Simulation summary

crystal & case & functional & remark & result \\
\hline
OH-terminated amorphous HfO2 (6.7 OH nm⁻²) & O atom (in C5H9O2; bonded to C, and to Hf of the surface; one of 2 alike) of reacted tBuCOOH (split into C5H9O2 (on Hf) and H (on O)), adsorbed at an areal density of 0.84/nm² & r²SCAN on r²SCAN+rVV10 geometries & one small patch, and a learned potential made the glass; other products may be lower & net Bader charge of the oxygen atom in the ground state -1.25 e; Bader charge on O in the core-hole state, including the charge of the hole -0.72 e; gain in QTAIM electron population of the adsorbate due to the core hole (exaggerates the charge transfer) 0.16; difference between the highest and lowest initial-state O 1s shifts of like atoms 0.07 eV \\
an isolated pair of neutral Si and V atoms & lowest electronic state found, relative to the separate atoms & scalar-relativistic r²SCAN & not checked against measurements; r2SCAN's free V atom has a configuration that isn't the lowest in CCSD(T) & interatomic potential at 1.4 Å 9.408 eV; interatomic potential at 1.5 Å 5.227 eV; interatomic potential at 1.6 Å 2.444 eV; interatomic potential at 1.8 Å -0.600 eV; interatomic potential at 2 Å -1.774 eV \\
t-phase Hf0.5Zr0.5O2 (P42/nmc) with 6.25% Mg (cation-site basis) and 3.12% compensating O vacancies (O-site basis) & unstressed, disorder represented by a single Hf15Zr15Mg2O62 quasirandom cell & HSE06 on r²SCAN+rVV10 geometries & the same calculation in r2SCAN+rVV10 missed its lab check & energy above the polar orthorhombic phase (Pca2_1) 6.8 meV per formula unit \\
the gas-phase dissociative electron attachment e⁻ + AlH2(nBu) → AlH2⁻ + nBu & - & PBE0-D3(BJ)//ωB97X-D3(BJ) & not checked against measurements & thermochemical onset at 0 K 2.18 eV \\
amorphous In-Ga-Zn oxide (In:Ga:Zn = 2:1:3) & O atom (bonded to 1 In and 3 Zn at 1.97 to 2.18 Å), defect-free, quenched sample 1 & HSE06 on r²SCAN geometries & such values missed their lab check; a learned potential made the glass & ¹⁷O NMR quadrupolar coupling parameter C_Q -2.31 MHz \\
amorphous SiO2 surface with an OH density of 4.1 nm⁻² & reaction O-H* + RuO4 → O-RuO3(OH)* at a full inhibitor layer of butylphosphonic acid (bound by BuPO3H2 + OH* → PC4H10O3* + H2O; 3.4 per nm²), at a gas pressure of 10 Pa, in a 1.45 nm² simulation cell & transition-state theory on r²SCAN+rVV10 & not checked against measurements; one patch of a glass that a learned potential made; the product can fall back, so it assumes a further step that takes 1 s; the slab has a lower form; with estimated vibrations & base-10 logarithm of the per-site net rate in s⁻¹ at 150 °C, assuming no competing reactions -29.2; base-10 logarithm of the per-site net rate in s⁻¹ at 250 °C, assuming no competing reactions -25.9; base-10 logarithm of the per-site net rate in s⁻¹ at 350 °C, assuming no competing reactions -23.7 \\
amorphous InGaZnO4 of low density (4.75 g/cm³) & O atom (bonded to 1 In and 2 Zn; 2.84 Å from the defect) at an O vacancy holding one H (charge -1; as H on metal; the missing O was bonded to 1 Ga and 2 Zn; nearest metals Ga at 1.8 Å, Zn at 2.3 Å, Zn at 2.7 Å, In at 3.1 Å and Ga at 3.8 Å) & LAK on r²SCAN geometries & such values missed their lab check; a learned potential made the glass; metals trap two of the electrons, and in HSE06 such forms are almost never as stable as charge +1 & ¹⁷O NMR quadrupolar coupling parameter C_Q 5.13 MHz \\
gas-phase reaction Mg(OEt)2 + NH3 → Mg(NH2)(OEt) + EtOH & - & PBE0-D3(BJ) & not checked against measurements; the saddle lies below the separated products; the reactants first form a complex; the barrier from the reactants' complex may be much higher & ΔH^‡ at 298 K for one step, referenced to isolated reactants -44.4 kJ mol⁻¹; ΔS‡ (298 K, 1 bar), one step, relative to separated reactants -149 J/(mol K) \\
Al(C2H5)Cl2 adsorbed on IrAl(110) exposing both Al and Ir atoms & - & r²SCAN+rVV10//rev-vdW-DF2 & the same calculation in rev-vdW-DF2 missed its lab check on binding energies & free energy of adsorption with harmonic vibrational contributions at 200 °C and 10 Pa -0.88 eV; free energy of adsorption with harmonic vibrational contributions at 300 °C and 10 Pa -0.60 eV; free energy of adsorption with harmonic vibrational contributions at 400 °C and 10 Pa -0.33 eV \\
Ru(0001) with a quarter monolayer of atomic oxygen adsorbed at hcp hollows in a (2×2) arrangement & Cl atom (bonded to Mo; one of 2 alike) of intact adsorbed MoOCl4, adsorbed at an areal density of 0.99/nm² & r²SCAN+rVV10 & at best metastable, as a reacted form is lower & Cl-Mo bond distance 2.30 Å; height above the topmost non-hydrogen atom of the adsorbate-free surface 2.6 Å \\
gas-phase ion-pair formation e⁻ + SiCpH3 → SiH3⁺ + Cp⁻ + e⁻ & - & r²SCAN-D4//ωB97X-D3(BJ) & not checked against measurements & thermochemical onset at 0 K 9.36 eV \\
β-Si3N4(0001) with 6.0 NH2 and 6.0 NH per nm² & etch step (*N)2(*NH)SiBr + H2O(g) → (*N)2SiBr(OH)···*NH2 (H2O adding across the Si-N back bond (to *NH)), 1.50 nm² cell & r²SCAN+rVV10 & charges from the smooth valence density & total Bader charge of the gas-derived atoms at the transition state -0.15 e \\